DFT results

Calculations on Ti3MoSi2 in Fmm2 (+1% uniaxial strain along [010]) with MS-B86bl yield a mean atomic volume of 15.2 Å³/atom.
Calculations on ordered In0.375Ga0.625P0.25As0.75 in R3m, rhombohedral ((0001) plane strained biaxially by +1.6%, remaining dimensions unchanged) with MACE-MPA-0+D3(BJ) (machine-learned potential) yield an E_strained − E_unstrained of 5.769 meV/atom and a mean in-plane stress (negative in compression) of 2.277 GPa.
With PBEsol+DMFT, we obtain for Co3RuAl2 in P4mm, tetragonal a max. long-lived d moment (PM state) of 0.814 μ_B, a max. d-shell μ_inst of 1.535 μ_B and a mass enhancement factor of 2.295.
With PBEsol, we obtain for ordered Ga0.6Al0.4As0.2Sb0.8 in R3m, rhombohedral (remark: without LO-TO splitting) a top zone-centre optical mode of 326 cm-1.
With optB88-vdW, we obtain for SrRuTeO6 in P312, trigonal (at 20 gigapascals) a maximum spin magnetic moment on a single atom of 1.422 μ_B.
Calculations on TaNiSi in F-43m, cubic (ε_biax = +1% in the (001) plane) with r2SCAN yield a mean atomic volume of 15.0 Å³/atom.
Calculations on LaCu in P63/mmc, hexagonal with HSE06 yield an E_form of -0.07 eV atom⁻¹.
Calculations on CsTiO6Br in P312 with LDA (remark: doubtful) yield a mean high-frequency relative permittivity of 4.150 and a mean long-wavelength refractive index of 2.037.
With PBEsol, we obtain for ordered AlP0.25As0.25Sb0.5 in Cm, monoclinic a longitudinal wave velocity of the polycrystalline aggregate of 5.376 km/s, a transverse elastic wave velocity in the polycrystal of 3.014 km/s and a Debye temperature from elastic constants of 340.5 K.
With PBEsol, we obtain for MgYAu2Zn2 in P-3m1, trigonal a lowest ω_opt(Γ) (< 0 if imaginary) of 64.55 cm-1.
With OFR2, we obtain for TiPdGe in P-6m2, hexagonal a density of states within about 0.2 eV of the Fermi energy of 0.484 states/eV per atom and an average electron speed at the Fermi level of 3.752 10⁵ m/s.
With r2SCAN, we obtain for Ba2CrSbO6 in Fm-3m, cubic (ε_biax = -0.75% in the (111) plane) a maximum spin magnetic moment on a single atom of 2.569 μ_B, an E_strained − E_unstrained of 1.665 meV/atom and a mean in-plane stress (negative in compression) of -2.757 GPa.
With MACE-MPA-0 (machine-learned potential), we obtain for Nb2AlSb3 in P-4m2 an isotropic shear modulus μ (Hill approximation) of 78.44 GPa, a VRH Young's modulus of 199.8 GPa, a C11 of 225.4 GPa, a C12 of 136.8 GPa, a C13 of 87.94 GPa and a C33 of 250.7 GPa.
Calculations on AgCNS in Pnnm (+0.75% biaxial strain in the (001) plane) with PBEsol yield a lowest ω_opt(Γ) (< 0 if imaginary) of 18.38 cm-1.
Calculations on VPd3Se4 in P-43m, cubic with HSE06 yield a calculated energy gap of 0.00 eV.
With SevenNet-l3i5 (machine-learned potential), we obtain for NiPtCuAl in Pmmm, orthorhombic a mean atomic volume of 13.0 Å³/atom.
With PBEsol, we obtain for Pb6S3Se2Te in P3m1, trigonal a calculated direct band gap of 0.752 eV.
With PET-OMat-S (machine-learned potential), we obtain for Ti2C in P-31m, trigonal a mean atomic volume of 13.1 Å³/atom.
With LDA, we obtain for SrGaH5 in F-43m, cubic a mean atomic volume of 9.8 Å³/atom.
With HSE06, we obtain for Ti2CAs in R-3m (remark: doubtful: it includes the strain energy of another functional's geometry) an E_form of -0.94 eV atom⁻¹.
With r2SCAN, we obtain for CaNi4AsP2 in P4/mmm a ρ(300 K) of 22.2 μΩ cm.
Calculations on Sn3Si5GeC3 in Cm, monoclinic (ε_biax = +3% in the (001) plane) with r2SCAN yield a cell parameter a of 6.620 Å, a b lattice parameter of 11.47 Å, a c-axis lattice parameter of 6.459 Å, a density of 4.362 g/cm3, a ⟨d_NN⟩ of 2.128 Å and a minimum first-shell distance around C of 1.897 Å.
With PET-OMAD-S (machine-learned potential), we obtain for SrScSb in P4/nmm, tetragonal a mean atomic volume of 28.9 Å³/atom.
With LDA, we obtain for ordered AgAlS0.5Se1.5 in C2, monoclinic an isotropic shear modulus μ (Hill approximation) of 19.94 GPa, a VRH Young's modulus of 53.78 GPa, a VRH Poisson's ratio of 0.349, a longitudinal wave velocity of the polycrystalline aggregate of 4.158 km/s and a transverse elastic wave velocity in the polycrystal of 2.003 km/s.
With HSE06, we obtain for CuSc2AsS2 in I-4m2 a calculated direct band gap of 2.232 eV.
Calculations on Zr6PdSb in Pm-3 (on the lattice of Ti6PdSb) with rSCAN (remark: doubtful) yield a density of states within about 0.2 eV of the Fermi energy of 0.503 states/eV per atom.
Calculations on ScAgCr2O8 in I-4m2 with PET-OMat-S (machine-learned potential) (remark: without LO-TO splitting) yield a top zone-centre optical mode of 864 cm-1.
With PBEsol, we obtain for BaRa2PbF8 in P4/mmm, tetragonal a longitudinal wave velocity of the polycrystalline aggregate of 3.727 km/s, a transverse elastic wave velocity in the polycrystal of 1.867 km/s and a Debye temperature from elastic constants of 231.2 K.
Calculations on MgK2ZnH4F2 in I4/mmm with HSE06 yield a maximum zone-centre vibrational frequency of the computational cell of 1487 cm-1.
Calculations on Ga3GeCN3 in Pm, monoclinic (fixed Ga3SiCN3 cell) with PBEsol (remark: without LO-TO splitting) yield a top zone-centre optical mode of 777 cm-1.
With BEEF-vdW, we obtain for Ta2Mo in P-3m1 a mean atomic volume of 17.4 Å³/atom.
With HSE06, we obtain for Cs4SnPb3Sb4 in P3m1, trigonal a density of 5.664 g/cm3, a ⟨d_NN⟩ of 3.237 Å, a cell parameter a of 9.253 Å, a c-axis lattice parameter of 6.955 Å, a Sn–neighbour distance averaged over the 3 closest atoms of 2.947 Å and a Pb–neighbour distance averaged over the 3 closest atoms of 3.020 Å.